According to ωB97X-D3(BJ), a gas-phase ligand-exchange intermediate (reactants TiBr4 + BH3, products TiHBr3 + BH2Br) (singlet spin state, old bonds retained alongside the new) has a B–Br separation for the bond created by the reaction of 2.04 angstrom and a Mayer bond index of the B-Br bond that the reaction creates of 0.88.